Relaxed structures from a DFT study of these cases:
- an S vacancy with added 2 F near the interface of amorphous HfO2 on monolayer MoS2
- an S vacancy near the interface of amorphous HfO2 on monolayer MoS2

They can include metastable forms and reference structures, such as a clean host or a free molecule. Learned potentials proposed many of the starting structures, and made any amorphous part.

A periodic cell (F2H8Hf46Mo16O96S31, charge -3, net moment 1 μB), relaxed in r2SCAN+rVV10:
199
Lattice="12.6898 0 0 0 10.9897 0 0 0 19.6023" pbc="T T T"
S 2.348 9.611 1.319
S 0.696 1.418 1.419
S 3.973 1.406 1.417
S 2.312 4.15 1.382
S 0.738 6.886 1.382
S 3.955 6.873 1.392
S 5.566 9.642 1.444
S 11.825 9.709 1.445
S 7.144 1.43 1.528
S 5.579 4.131 1.461
S 11.847 4.149 1.492
S 8.751 4.176 1.536
S 7.168 6.924 1.5
S 10.282 6.919 1.498
S 8.684 9.711 1.542
S 10.275 1.449 1.588
Mo 2.306 0.455 2.848
Mo 3.885 3.306 2.933
Mo 2.338 5.968 2.936
Mo 0.765 8.726 2.912
Mo 3.944 8.726 2.94
Mo 5.53 0.402 3.001
Mo 0.787 3.243 3.014
Mo 5.534 5.986 2.985
Mo 11.891 6.001 3.014
Mo 7.075 8.734 3.049
Mo 10.298 8.754 3.034
Mo 8.7 0.52 3.121
Mo 11.893 0.507 3.062
Mo 7.178 3.29 3.078
Mo 10.304 3.289 3.122
Mo 8.722 5.998 3.081
F 4.232 1.658 4.211
S 2.347 9.655 4.442
S 0.899 1.392 4.544
S 2.373 4.166 4.544
S 5.478 4.169 4.529
S 0.819 6.927 4.508
S 3.917 6.902 4.494
S 11.932 9.623 4.534
S 7.044 1.414 4.608
S 11.944 4.201 4.608
S 7.078 6.905 4.586
S 10.327 6.931 4.605
S 5.45 9.633 4.595
S 8.68 9.622 4.592
S 10.329 1.425 4.685
S 8.716 4.203 4.681
F 3.409 0.344 6.156
H 9 10.124 6.658
H 11.445 7.536 6.853
H 9.072 3.413 7.142
O 12.084 10.718 7.24
O 2.827 2.54 7.441
O 12.179 2.584 7.364
H 6.395 5.443 7.447
O 12.267 7.58 7.358
O 9.336 10.695 7.363
Hf 10.844 1.195 7.46
O 6.878 6.277 7.586
O 1.627 4.858 7.66
O 3.775 6.509 7.74
O 9.032 2.824 7.917
O 5.499 3.873 7.86
O 4.496 9.722 7.903
O 2.068 9.737 7.959
Hf 3.286 0.591 8.057
O 5.359 1.088 8.25
Hf 3.678 4.556 8.282
O 11.121 5.002 8.345
Hf 1.119 2.942 8.413
Hf 0.158 9.348 8.376
O 7.713 8.95 8.512
Hf 0.186 5.895 8.571
Hf 3.399 8.184 8.635
Hf 6.77 2.585 8.657
Hf 6.134 10.202 8.863
O 1.409 7.541 9.096
O 1.238 1.098 9.166
O 7.673 0.664 9.26
Hf 7.352 7.004 9.294
O 10.598 0.735 9.391
O 10.87 8.844 9.45
Hf 9.265 10.04 9.395
O 9.277 6.442 9.461
O 7.635 4.435 9.594
Hf 9.758 4.4 9.629
O 5.473 8.037 9.624
O 3.034 3.222 9.771
O 0.653 4.312 9.91
O 3.337 0.14 10.245
O 3.917 5.492 10.222
O 0.581 9.764 10.349
O 6.128 2.532 10.535
O 12.344 6.575 10.506
O 11.278 3.195 10.598
O 3.208 8.28 10.764
O 5.972 10.561 10.8
O 8.598 8.535 10.882
O 8.733 2.647 11
Hf 10.375 7.362 10.963
Hf 1.411 0.558 11.09
O 6.673 6.213 11.167
Hf 1.019 8.007 11.178
Hf 10.502 1.543 11.288
Hf 4.784 6.961 11.292
O 9.063 10.921 11.319
Hf 7.293 1.053 11.416
O 10.411 5.341 11.404
Hf 3.167 4.027 11.553
Hf 7.026 4.147 11.58
Hf 12.355 4.691 11.663
Hf 4.181 10.19 11.803
O 1.67 5.391 12.019
O 1.967 2.29 12.136
O 12.24 0.771 12.162
O 11.805 8.304 12.158
O 5.108 4.203 12.381
O 5.37 8.608 12.503
O 2.214 10.249 12.456
Hf 8.439 9.302 12.776
O 4.689 0.609 13.042
O 7.062 2.409 13.045
O 9.466 7.396 13.018
O 1.694 7.882 13.032
O 8.383 4.671 13.055
O 3.935 6.513 13.154
O 7.306 10.873 13.179
O 9.995 1.703 13.281
O 12.476 3.585 13.398
O 10.131 9.846 13.537
O 12.362 6.165 13.673
O 2.97 4.02 13.755
Hf 1.967 6.082 14.014
Hf 11.377 0.373 14.104
Hf 1.502 2.592 14.147
Hf 11.242 7.955 14.082
O 6.211 5.97 14.234
Hf 8.724 3.004 14.292
Hf 5.197 7.752 14.334
Hf 6.058 0.889 14.428
Hf 8.244 6.287 14.409
O 7.371 8.318 14.399
Hf 1.782 9.464 14.369
Hf 4.831 4.485 14.5
O 12.441 9.609 14.55
O 1.91 0.541 14.668
O 3.718 9.083 14.848
O 4.971 2.499 15.149
Hf 11.751 4.783 15.193
O 10.182 6.167 15.16
O 12.635 1.748 15.343
O 1.119 4.58 15.348
O 1.502 7.55 15.381
O 7.705 1.78 15.54
O 10.374 3.264 15.469
O 7.995 4.525 15.518
O 3.62 5.866 15.507
O 5.88 10.296 15.633
O 10.389 0.528 15.788
O 10.131 8.699 15.873
O 2.445 2.597 16.119
O 5.428 7.814 16.364
O 12.173 6.528 16.459
O 8.045 6.939 16.491
O 5.473 4.506 16.599
Hf 7.255 8.893 16.583
O 1.818 9.682 16.64
Hf 1.464 0.719 16.715
Hf 4.078 9.519 16.844
Hf 11.412 2.084 17.033
Hf 4.409 2.454 17.111
Hf 10.363 7.116 17.134
O 8.271 10.519 17.121
O 12.018 4.076 17.167
O 3.522 0.528 17.287
Hf 1.416 3.99 17.313
Hf 7.389 5.066 17.339
Hf 1.012 7.74 17.267
Hf 10.455 10.189 17.343
O 12.263 0.127 17.408
Hf 7.915 1.534 17.508
Hf 3.986 6.006 17.49
O 3.238 7.932 17.784
O 5.971 1.541 17.894
O 1.821 5.934 17.856
O 11.809 8.482 17.915
O 0.731 2.212 17.998
O 3.439 4.005 18.049
O 7.996 3.416 18.119
O 5.846 9.469 18.105
O 9.926 1.262 18.158
O 9.355 5.633 18.206
O 9.184 8.534 18.269
O 5.856 6.078 18.491
H 6.019 10.319 18.538
H 9.726 4.896 18.705
H 6.054 6.654 19.245
H 9.071 8.466 19.226

A periodic cell (F2H8Hf46Mo16O96S31, charge -3, net moment 1 μB), relaxed in r2SCAN+rVV10:
199
Lattice="12.6898 0 0 0 10.9897 0 0 0 19.6023" pbc="T T T"
S 0.939 1.384 1.439
S 4.158 1.379 1.433
S 7.344 1.422 1.415
S 2.566 4.111 1.446
S 5.752 4.147 1.438
S 0.973 6.843 1.411
S 4.157 6.873 1.422
S 2.57 9.592 1.353
S 5.784 9.629 1.448
S 8.949 4.126 1.524
S 12.088 4.101 1.494
S 10.518 6.85 1.46
S 7.377 6.908 1.474
S 8.956 9.702 1.537
S 12.079 9.662 1.451
S 10.517 1.402 1.562
Mo 2.526 0.425 2.893
Mo 5.768 0.458 2.944
Mo 1 8.684 2.939
Mo 1.014 3.199 3.04
Mo 7.305 3.234 3.031
Mo 4.173 3.254 2.981
Mo 12.106 5.949 3.02
Mo 2.578 5.951 2.976
Mo 5.751 5.98 2.99
Mo 8.934 5.97 3.047
Mo 4.161 8.716 2.961
Mo 7.324 8.731 3.024
Mo 10.562 8.657 3.016
Mo 12.128 0.461 3.062
Mo 8.841 0.583 3.071
Mo 10.524 3.231 3.1
F 4.27 1.692 4.299
S 1.028 6.882 4.535
S 4.157 6.898 4.523
S 2.57 9.611 4.479
S 8.938 9.64 4.536
S 12.152 9.583 4.539
S 1.091 1.352 4.573
S 7.214 1.418 4.622
S 2.613 4.137 4.562
S 8.891 4.148 4.618
S 12.143 4.149 4.61
S 5.726 4.173 4.557
S 7.319 6.907 4.566
S 10.53 6.863 4.6
S 5.699 9.667 4.558
S 10.519 1.379 4.661
F 3.44 0.361 6.181
H 8.994 10.129 6.636
H 11.419 7.532 6.815
H 9.017 3.415 7.136
O 12.008 10.71 7.241
O 12.226 7.579 7.346
O 2.754 2.531 7.446
O 12.12 2.585 7.369
H 6.321 5.444 7.442
O 9.252 10.721 7.359
Hf 10.784 1.198 7.457
O 6.801 6.282 7.573
O 1.561 4.851 7.653
O 3.704 6.509 7.733
O 8.973 2.832 7.915
O 5.428 3.872 7.856
O 4.435 9.718 7.913
O 2.006 9.744 7.954
Hf 3.226 0.595 8.073
O 5.295 1.09 8.267
Hf 3.608 4.557 8.28
O 11.059 5.005 8.341
Hf 1.053 2.939 8.423
Hf 0.097 9.347 8.374
O 7.649 8.948 8.511
Hf 0.124 5.895 8.565
Hf 3.335 8.182 8.636
Hf 6.704 2.587 8.657
Hf 6.074 10.203 8.863
O 1.346 7.542 9.097
O 1.165 1.095 9.175
O 7.61 0.669 9.263
Hf 7.283 7.001 9.284
O 10.533 0.738 9.392
O 10.804 8.846 9.44
Hf 9.201 10.047 9.389
O 9.21 6.444 9.452
O 7.566 4.44 9.588
Hf 9.691 4.404 9.621
O 5.409 8.03 9.623
O 2.974 3.22 9.771
O 0.595 4.318 9.913
O 3.844 5.498 10.218
O 3.271 0.145 10.251
O 0.517 9.759 10.349
O 6.063 2.536 10.536
O 12.274 6.577 10.498
O 11.212 3.2 10.593
O 3.144 8.281 10.765
O 5.908 10.56 10.801
O 8.535 8.54 10.878
O 8.665 2.654 10.998
Hf 10.306 7.366 10.956
Hf 1.34 0.556 11.096
O 6.61 6.213 11.165
Hf 0.952 8.002 11.177
Hf 10.432 1.549 11.285
Hf 4.72 6.96 11.293
O 8.995 10.925 11.317
Hf 7.226 1.056 11.416
O 10.34 5.345 11.4
Hf 3.094 4.033 11.55
Hf 6.961 4.15 11.578
Hf 12.284 4.696 11.659
Hf 4.116 10.191 11.805
O 1.598 5.402 12.017
O 1.896 2.294 12.134
O 12.169 0.773 12.162
O 11.735 8.304 12.154
O 5.037 4.21 12.376
O 5.305 8.609 12.502
O 2.15 10.252 12.46
Hf 8.369 9.303 12.772
O 4.625 0.609 13.045
O 6.992 2.412 13.047
O 9.393 7.399 13.015
O 1.623 7.886 13.033
O 8.314 4.671 13.057
O 3.865 6.518 13.154
O 7.242 10.878 13.183
O 9.924 1.706 13.279
O 12.403 3.589 13.394
O 10.061 9.847 13.532
O 12.29 6.169 13.671
O 2.897 4.024 13.751
Hf 1.895 6.086 14.011
Hf 11.304 0.376 14.102
Hf 1.427 2.595 14.143
Hf 11.168 7.958 14.078
O 6.139 5.974 14.233
Hf 8.649 3.003 14.297
Hf 5.128 7.758 14.334
Hf 5.992 0.892 14.432
Hf 8.173 6.29 14.406
O 7.3 8.323 14.399
Hf 1.71 9.468 14.369
Hf 4.759 4.489 14.494
O 12.368 9.611 14.549
O 1.834 0.543 14.668
O 3.645 9.084 14.85
O 4.9 2.505 15.145
Hf 11.676 4.788 15.189
O 10.109 6.172 15.159
O 12.559 1.752 15.341
O 1.045 4.584 15.342
O 1.43 7.552 15.382
O 10.303 3.268 15.467
O 7.923 4.529 15.518
O 3.545 5.868 15.504
O 7.63 1.788 15.554
O 5.805 10.298 15.636
O 10.312 0.533 15.783
O 10.055 8.704 15.868
O 2.368 2.599 16.115
O 5.355 7.815 16.365
O 12.098 6.534 16.459
O 7.972 6.942 16.484
O 5.399 4.515 16.6
Hf 7.184 8.897 16.587
O 1.742 9.684 16.644
Hf 1.385 0.722 16.714
Hf 4.002 9.522 16.844
Hf 11.335 2.09 17.032
Hf 4.332 2.458 17.104
Hf 10.285 7.122 17.136
O 8.19 10.532 17.12
O 11.944 4.082 17.163
O 3.443 0.532 17.287
Hf 1.339 3.994 17.304
Hf 7.317 5.074 17.337
Hf 0.934 7.742 17.265
Hf 10.371 10.196 17.334
O 12.182 0.131 17.406
Hf 7.834 1.543 17.53
Hf 3.914 6.009 17.48
O 3.165 7.931 17.788
O 5.885 1.55 17.902
O 1.746 5.934 17.851
O 11.724 8.487 17.916
O 0.654 2.217 17.997
O 3.363 4.009 18.043
O 7.913 3.428 18.131
O 5.763 9.469 18.107
O 9.848 1.273 18.156
O 9.279 5.638 18.203
O 9.082 8.534 18.25
O 5.791 6.094 18.492
H 5.941 10.313 18.547
H 9.64 4.911 18.724
H 5.981 6.719 19.203
H 8.971 8.537 19.211

A periodic cell (F2H8Hf46Mo16O96S31, charge -3, net moment 1 μB), relaxed in r2SCAN+rVV10:
199
Lattice="12.6898 0 0 0 10.9897 0 0 0 19.6023" pbc="T T T"
S 8.059 1.481 1.327
S 11.257 1.481 1.401
S 0.156 4.209 1.442
S 9.647 4.207 1.424
S 11.232 6.927 1.413
S 0.166 9.695 1.419
S 6.448 9.663 1.437
S 9.646 9.696 1.385
S 1.722 1.453 1.484
S 4.83 1.485 1.514
S 6.415 4.228 1.489
S 7.999 6.927 1.468
S 1.74 6.957 1.493
S 3.3 9.743 1.506
S 3.322 4.192 1.573
S 4.851 6.985 1.586
Mo 6.525 0.552 2.857
Mo 9.638 0.553 2.896
Mo 11.235 8.784 2.936
Mo 0.095 0.531 2.99
Mo 8.054 3.285 2.958
Mo 11.23 3.308 2.984
Mo 0.123 6.036 3.005
Mo 9.627 6.036 2.979
Mo 1.717 8.794 3.038
Mo 8.049 8.783 2.977
Mo 3.237 0.559 3.088
Mo 1.665 3.272 3.058
Mo 4.956 3.27 3.097
Mo 3.281 6.045 3.1
Mo 6.46 6.026 3.08
Mo 4.883 8.831 3.078
S 8.038 1.444 4.447
S 11.148 1.451 4.525
F 4.367 1.625 4.516
S 9.628 4.2 4.53
S 11.196 6.97 4.504
S 0.092 9.686 4.532
S 9.651 9.716 4.473
S 1.604 1.435 4.58
S 0.082 4.221 4.578
S 3.304 4.18 4.628
S 6.537 4.157 4.641
S 1.671 6.964 4.612
S 4.886 6.977 4.638
S 8.07 6.977 4.576
S 3.288 9.725 4.642
S 6.481 9.826 4.552
H 11.406 7.369 6.742
F 7.03 1.798 6.883
H 8.223 0.375 7.081
H 9.307 3.389 7.211
O 2.371 1.953 7.266
O 12.06 2.558 7.319
H 6.2 5.448 7.336
O 11.796 10.557 7.28
O 9.048 10.905 7.319
O 12.134 7.444 7.378
Hf 10.719 1.177 7.548
O 1.462 4.731 7.617
O 6.579 6.309 7.571
O 3.51 6.658 7.556
O 5.133 3.922 7.73
O 4.169 9.718 7.873
O 9.295 2.836 8.01
O 1.77 9.672 8.02
Hf 3.447 4.788 8.204
Hf 2.92 0.413 8.345
O 4.905 1.02 8.424
Hf 0.985 2.814 8.363
O 10.959 4.976 8.431
Hf 12.519 9.211 8.441
Hf 6.288 2.549 8.537
O 7.424 8.995 8.471
Hf 0.014 5.79 8.602
Hf 3.145 8.151 8.711
Hf 5.817 10.178 8.906
Hf 7.083 7.084 9.245
O 1.202 7.441 9.157
O 7.354 0.612 9.296
O 0.919 1.07 9.333
O 8.952 6.344 9.446
O 10.556 8.788 9.398
Hf 8.986 10.079 9.358
O 10.444 0.653 9.464
O 2.918 3.208 9.546
O 7.365 4.224 9.494
Hf 9.487 4.315 9.613
O 5.165 8.041 9.63
O 0.61 4.229 10.026
O 3.47 5.637 10.083
O 3.008 0.079 10.361
O 0.309 9.642 10.402
O 12.045 6.512 10.463
O 5.807 2.475 10.567
O 11.053 3.154 10.609
O 8.301 8.509 10.828
O 5.652 10.528 10.843
Hf 10.064 7.306 10.927
O 2.949 8.227 10.882
O 6.405 6.157 11.022
O 8.478 2.619 11.065
Hf 1.035 0.455 11.224
Hf 0.756 7.866 11.233
Hf 10.211 1.522 11.327
Hf 2.66 4.024 11.345
O 8.786 10.889 11.302
Hf 6.987 1.042 11.401
O 10.126 5.297 11.419
Hf 4.511 6.82 11.372
Hf 6.697 4.101 11.487
Hf 12.052 4.665 11.668
Hf 3.895 10.074 11.872
O 1.349 5.538 11.992
O 1.644 2.279 12.081
O 11.488 8.217 12.141
O 11.93 0.72 12.245
O 4.691 4.426 12.158
O 5.175 8.52 12.475
O 1.934 10.206 12.54
Hf 8.123 9.275 12.743
O 6.686 2.424 13.043
O 8.032 4.655 13.011
O 9.133 7.366 12.977
O 4.371 0.484 13.129
O 1.342 7.881 13.11
O 3.615 6.576 13.238
O 7.03 10.877 13.182
O 9.69 1.656 13.316
O 12.188 3.571 13.386
O 9.815 9.801 13.53
O 2.631 4.025 13.632
O 12.058 6.138 13.695
Hf 1.647 6.066 14.037
Hf 1.196 2.58 14.142
Hf 10.909 7.924 14.065
Hf 11.046 0.324 14.167
O 5.888 5.963 14.179
Hf 8.396 2.992 14.257
Hf 5.766 0.855 14.447
Hf 4.488 4.485 14.404
Hf 7.929 6.254 14.377
Hf 4.942 7.785 14.359
O 7.093 8.303 14.41
Hf 1.47 9.437 14.434
O 12.115 9.554 14.578
O 1.573 0.522 14.684
O 3.427 9.071 14.866
O 4.646 2.502 15.073
O 9.872 6.166 15.137
Hf 11.432 4.762 15.206
O 12.313 1.746 15.347
O 0.803 4.539 15.342
O 1.236 7.512 15.442
O 7.411 1.763 15.531
O 10.053 3.257 15.456
O 7.688 4.504 15.486
O 3.266 5.739 15.513
O 5.601 10.238 15.651
O 10.054 0.51 15.833
O 9.781 8.7 15.895
O 2.135 2.584 16.099
O 5.128 7.759 16.384
O 5.171 4.48 16.547
O 11.856 6.516 16.469
O 7.726 6.888 16.464
Hf 6.982 8.855 16.627
Hf 1.166 0.707 16.73
O 1.518 9.662 16.682
Hf 3.787 9.494 16.874
Hf 11.103 2.064 17.047
Hf 4.118 2.471 17.052
Hf 10.034 7.104 17.12
O 11.706 4.057 17.175
O 7.959 10.509 17.164
O 3.238 0.519 17.262
Hf 1.103 3.969 17.315
Hf 7.088 5.035 17.319
Hf 0.693 7.712 17.3
O 11.957 0.101 17.4
Hf 10.133 10.171 17.404
Hf 7.634 1.526 17.507
Hf 3.683 5.966 17.46
O 5.683 1.581 17.847
O 2.941 7.891 17.805
O 1.496 5.907 17.873
O 11.456 8.468 17.94
O 0.43 2.189 18.01
O 3.128 3.982 18.031
O 7.762 3.409 18.094
O 5.53 9.397 18.142
O 9.646 1.234 18.193
O 9.044 5.637 18.205
O 8.768 8.478 18.244
O 5.549 5.992 18.488
H 9.413 4.913 18.729
H 5.736 10.177 18.674
H 8.605 8.283 19.176
H 5.639 6.551 19.278

A periodic cell (F2H8Hf46Mo16O96S31, charge -3, net moment 1 μB), relaxed in r2SCAN+rVV10:
199
Lattice="12.6898 0 0 0 10.9897 0 0 0 19.6023" pbc="T T T"
S 7.821 1.488 1.424
S 10.997 6.947 1.422
S 7.81 6.967 1.401
S 12.574 9.745 1.429
S 9.398 9.783 1.431
S 1.486 1.456 1.531
S 10.998 1.492 1.521
S 9.402 4.185 1.495
S 12.626 4.163 1.513
S 1.455 6.918 1.455
S 4.594 6.96 1.506
S 3.019 9.681 1.476
S 6.157 9.795 1.545
S 6.118 4.17 1.634
S 4.622 1.494 1.695
S 3.147 4.141 1.683
Mo 9.365 0.607 3.045
Mo 12.564 6.028 3.016
Mo 6.264 6.14 3.033
Mo 9.397 6.066 2.984
Mo 1.414 8.746 3.002
Mo 7.823 8.789 2.963
Mo 10.988 8.809 2.954
Mo 2.964 0.433 3.094
Mo 12.573 0.55 3.062
Mo 6.369 0.664 3.087
Mo 1.466 3.265 3.148
Mo 7.833 3.27 3.068
Mo 10.997 3.315 3.071
Mo 3.027 6.085 3.087
Mo 4.565 8.746 3.051
Mo 4.665 3.225 3.366
F 4.588 0.594 4.346
S 10.963 6.987 4.517
S 6.271 9.693 4.544
S 9.394 9.691 4.501
S 12.541 9.671 4.546
S 10.95 1.464 4.623
S 12.55 4.243 4.635
S 9.403 4.257 4.595
S 6.355 4.377 4.64
S 1.405 6.958 4.603
S 4.65 6.963 4.618
S 7.862 7.02 4.565
S 2.949 9.582 4.607
S 1.452 1.414 4.663
S 7.841 1.537 4.727
S 2.987 4.317 4.717
F 4.772 2.559 5.289
H 8.939 10.086 6.634
H 11.434 7.454 6.715
H 8.91 3.377 7.125
O 2.446 2.08 7.298
H 6.256 5.456 7.335
O 11.863 10.678 7.291
O 11.976 2.578 7.416
O 12.154 7.522 7.363
O 9.109 10.711 7.352
Hf 10.644 1.187 7.459
O 1.505 4.755 7.641
O 6.667 6.308 7.551
O 3.584 6.601 7.645
O 4.257 9.783 7.841
O 8.867 2.831 7.933
O 5.291 3.897 7.861
O 1.859 9.775 7.992
Hf 3.526 4.698 8.234
Hf 3.057 0.522 8.317
O 5.118 1.081 8.286
Hf 0.966 2.849 8.379
O 10.974 4.984 8.37
Hf 12.614 9.295 8.404
O 7.511 8.945 8.503
Hf 6.54 2.582 8.632
Hf 0.047 5.831 8.566
Hf 3.206 8.206 8.64
Hf 5.934 10.195 8.84
O 1.253 7.5 9.098
O 7.453 0.646 9.245
O 0.986 1.097 9.321
Hf 7.15 7.008 9.264
O 10.375 0.733 9.395
O 9.068 6.42 9.432
O 10.668 8.839 9.43
Hf 9.055 10.043 9.387
O 2.934 3.194 9.607
O 7.429 4.411 9.581
Hf 9.556 4.383 9.608
O 5.243 8.056 9.582
O 0.555 4.258 9.945
O 3.629 5.555 10.146
O 3.124 0.176 10.329
O 0.397 9.693 10.375
O 5.92 2.517 10.518
O 12.136 6.54 10.456
O 11.077 3.183 10.59
O 3.013 8.292 10.779
O 5.747 10.551 10.781
Hf 10.165 7.343 10.946
O 8.396 8.521 10.865
O 8.515 2.631 11.005
O 6.448 6.209 11.114
Hf 1.126 0.507 11.202
Hf 0.827 7.924 11.19
Hf 10.265 1.544 11.292
Hf 4.564 6.946 11.298
O 8.833 10.911 11.312
Hf 7.064 1.044 11.421
Hf 2.869 4.01 11.434
O 10.203 5.328 11.391
Hf 6.794 4.141 11.558
Hf 12.144 4.673 11.646
Hf 3.992 10.165 11.854
O 1.45 5.455 11.982
O 1.741 2.293 12.104
O 11.595 8.252 12.142
O 11.998 0.746 12.188
O 4.823 4.238 12.265
O 5.192 8.584 12.49
O 2.035 10.233 12.505
Hf 8.213 9.277 12.772
O 6.813 2.411 13.044
O 8.158 4.651 13.032
O 9.242 7.376 13
O 4.503 0.577 13.076
O 3.706 6.54 13.138
O 1.47 7.885 13.052
O 7.098 10.866 13.192
O 9.764 1.679 13.286
O 12.269 3.578 13.376
O 9.911 9.818 13.522
O 2.731 4.026 13.686
O 12.153 6.15 13.667
Hf 1.745 6.072 14.007
Hf 11.137 0.35 14.135
Hf 1.281 2.591 14.149
Hf 11.016 7.934 14.079
O 5.983 5.936 14.169
Hf 8.489 2.986 14.298
Hf 4.987 7.731 14.341
Hf 4.597 4.457 14.442
Hf 8.017 6.265 14.391
O 7.147 8.294 14.396
Hf 1.573 9.448 14.403
Hf 5.866 0.861 14.478
O 12.219 9.585 14.546
O 1.672 0.534 14.671
O 3.523 9.087 14.861
O 4.737 2.482 15.115
O 9.96 6.151 15.14
Hf 11.527 4.769 15.184
O 12.401 1.752 15.337
O 0.899 4.562 15.335
O 1.312 7.532 15.395
O 10.151 3.256 15.452
O 7.764 4.509 15.496
O 3.404 5.833 15.469
O 7.487 1.764 15.568
O 5.671 10.281 15.704
O 10.151 0.516 15.803
O 9.895 8.688 15.87
O 2.212 2.592 16.108
O 11.951 6.539 16.428
O 5.209 7.765 16.352
O 7.819 6.894 16.463
O 5.25 4.489 16.555
Hf 7.054 8.849 16.642
Hf 1.243 0.713 16.721
O 1.607 9.671 16.655
Hf 3.882 9.512 16.878
Hf 11.181 2.071 17.041
Hf 4.189 2.471 17.091
Hf 10.133 7.101 17.12
O 8.054 10.507 17.116
O 11.788 4.074 17.157
O 3.307 0.526 17.279
Hf 1.181 3.98 17.31
Hf 7.182 5.036 17.334
Hf 0.787 7.73 17.27
O 12.04 0.106 17.384
Hf 10.219 10.176 17.373
Hf 3.777 5.99 17.452
Hf 7.688 1.505 17.567
O 1.587 5.923 17.83
O 3.023 7.906 17.785
O 5.744 1.614 17.904
O 11.552 8.469 17.923
O 0.493 2.199 17.997
O 3.205 4.01 18.029
O 7.859 3.401 18.084
O 9.722 1.222 18.18
O 9.132 5.641 18.208
O 8.871 8.492 18.226
O 5.631 9.312 18.158
O 5.647 6.005 18.482
H 9.485 4.934 18.765
H 5.825 9.83 18.958
H 8.725 8.321 19.168
H 5.743 6.533 19.289
